Simulation summary

Q: What does r2SCAN meta-GGA give for silver strontium lanthanum selenide (AgSr$_2$LaSe$_4$) (space group P2/m)?
A: The volume is 28.9 Å³/atom.